Calculated properties

Crystal & Space group & Case & Functional & Remark & Result \\
\hline
FeBrCl & P4/nmm & - & DFT-PBE & doubtful: the result may have an error that comes from the set-up or the analysis & density of states within about 0.2 eV of the Fermi energy 1.765 states/eV per atom; spin polarization near E$_F$ -99.79 % \\
mitrofanovite Pt$_3$Te$_4$ & - & +0.8% (0001) biaxial strain & PBE+D3(BJ) & - & density of states within about 0.2 eV of the Fermi energy 0.334 states/eV per atom; E$_{strain}$ 1.626 meV per atom; average in-plane stress (tensile positive) 1.384 GPa \\
In$_2$CuTe$_4$ & I$\bar{4}$, tetragonal & +2% (100) biaxial strain & DFT-PBEsol & - & density of states within about 0.2 eV of the Fermi energy 0.529 states/eV per atom; E$_{strain}$ 2.276 meV per atom; average in-plane stress (tensile positive) 0.648 GPa \\
RuHfSr$_2$O$_6$ & I4/m, tetragonal & - & DFT (LDA) & - & density of states within about 0.2 eV of the Fermi energy 0.302 states/eV per atom; spin polarization near E$_F$ -71.67 %; maximum site-projected spin moment 1.321 μ_B \\
SnPtTe4 & P2/m & -2% biaxial strain in the (010) plane & DFT (LDA) & doubtful & density of states within about 0.2 eV of the Fermi energy 0.392 states/eV per atom \\
Cs2AuMnCl6 & P-3m1 & at 8 GPa & DFT-PBE & - & density of states within about 0.2 eV of the Fermi energy 0.315 states/eV per atom; spin polarization near E$_F$ 77.51 %; maximum site-projected spin moment 3.834 μ_B \\
ReZrSnSe$_6$ & P3m1, trigonal & - & DFT-PBEsol & - & density of states within about 0.2 eV of the Fermi energy 0.361 states/eV per atom; spin polarization near E$_F$ 45.02 %; maximum site-projected spin moment 0.781 μ_B \\
Au$_2$PtNi & P$\bar{6}$m2, hexagonal & - & LDA (VWN) & - & density of states within about 0.2 eV of the Fermi energy 0.976 states/eV per atom; average Fermi velocity 3.454 10⁵ m/s; spin polarization near E$_F$ -48.44 %; maximum site-projected spin moment 0.368 μ_B \\
LaTi2S4I & P4/mmm & - & DFT-PBEsol & - & density of states within about 0.2 eV of the Fermi energy 0.567 states/eV per atom \\
ReMoS$_2$Se$_2$ & P$\bar{6}$m2, hexagonal & - & DFT (LDA) & - & density of states within about 0.2 eV of the Fermi energy 0.463 states/eV per atom \\
Cu$_3$Ni & Pmmm, orthorhombic & -2.4% (001) biaxial strain & DFT-PBE & - & density of states within about 0.2 eV of the Fermi energy 0.502 states/eV per atom; average Fermi velocity 5.055 10⁵ m/s; E$_{strain}$ 10.89 meV per atom; average in-plane stress (tensile positive) -6.280 GPa \\
AsS (arsenic(II) sulfide) & P6$_3$/mmc, hexagonal & - & rev-vdW-DF2 & - & density of states within about 0.2 eV of the Fermi energy 0.475 states/eV per atom; average Fermi velocity 8.617 10⁵ m/s; relative energy vs. the P21/c polymorph 354.5 meV per atom \\